{"formula": "AlCu", "sg": "R-3m", "xc": "PET-OMat-S (machine-learned potential)", "ΔHf [eV atom⁻¹]": -0.1, "measured": "AlCu (η2, C2/m): formation enthalpy -39.9 kJ/mol"}